Calculated properties

| Compound | System | Functional | Remark | Si-F distance in the transition state (breaking bond) [Å] | Magnitude of the transition state's imaginary frequency (rigid slab) [cm-1] | Net Bader charge on the adsorbate in the transition state [e] | Zero-point correction to the forward barrier [eV] |
|---|---|---|---|---|---|---|---|
| SiF3N(CH3)2_ads → SiF2N(CH3)2_ads + F_ads on silicon-terminated TaSi2(10-12) | - | rev-vdW-DF2 | DFT didn't follow the whole path | 2.07 | 180 | -1.02 | -0.03 |
| SiF2(a) → SiF(a) + F(a) on the Mo(321) facet | - | rev-vdW-DF2 | - | 2.21 | 172 | -0.84 | -0.02 |
| bond cleavage in SiF3CH3* forming SiF2CH3* + F* on Si-terminated tetragonal MoSi2(112) after preadsorption of 14.5 F atoms nm⁻² | 1.24 nm² surface supercell | rev-vdW-DF2 | the layer has a lower arrangement that the search missed; the surface itself rearranges; counts from the reactant's rearranged layer; the top may be too high, as its layer is in a higher form than the reactant's; may include a further rebuilding of the surface | 2.41 | 119 | -0.23 | -0.03 |
| the reaction SiF2N(CH3)2* → SiFN(CH3)2* + F* on Si-terminated NbSi2(10-12) | - | rev-vdW-DF2 | - | 2.10 | 189 | -0.91 | -0.04 |